Computed values

bare monoclinic HfO2(001), ordered monolayer of the carboxylic acid C9H18O2 (R-COOH → RCOO* + H*, R = octyl, H* on a surface anion), 2.53 molecules per nm², 2 per cell / r²SCAN+rVV10 on rev-vdW-DF2 geometries (remark: this kind of calculation missed its lab check; such changes were mostly too negative; includes a rearrangement of the surface) / change in work function on coating (the step in the vacuum level, with no band bending) -1.63 eV
bare Au(111), ordered monolayer of the carboxylic acid C5H10O2 (R-COOH → RCOO* + ½ H2, R = butyl), 3.92 molecules per nm², 2 per cell / r²SCAN+rVV10 on rev-vdW-DF2 geometries (remark: this kind of calculation missed its lab check; such changes were mostly too negative; without the herringbone reconstruction) / change in work function on coating -0.58 eV
bare Rh(111), ordered monolayer of the thiol C4H10S (R-SH → RS* + ½ H2, R = butyl), 4.02 molecules per nm², 1 per cell / r²SCAN+rVV10 on rev-vdW-DF2 geometries (remark: this kind of calculation missed its lab check; such changes were mostly too negative) / change in work function on coating -1.57 eV
bare Ag(111), ordered monolayer of the thiol C11H24S (R-SH → RS* + ½ H2, R = undecyl), 4.63 molecules per nm², 1 per cell / r²SCAN+rVV10 on rev-vdW-DF2 geometries (remark: this kind of calculation missed its lab check; without the metal adatoms that real thiolates bind; such changes were mostly too negative) / change in work function on coating -0.52 eV